{"compound": "LiSH", "space_group": "Cc", "method": "r2SCAN+rVV10", "net magnetization [μB/atom]": 0.00}
{"compound": "LaHfN2", "space_group": "R-3m", "method": "r2SCAN+rVV10", "net magnetization [μB/atom]": 0.00}